Within Tersoff (force field), rhombohedral SiGe [R3m] (-1% (11-20) biaxial strain) is found to have a volume per atom of 21.0 Å3/atom.
Within revTPSS, monoclinic Pt3PdGeSi3 [Pm] (-1.5% (100) biaxial strain) is found to have a mean density of states in a window of roughly ±0.2 eV centred on E_F of 0.247 states/eV per atom.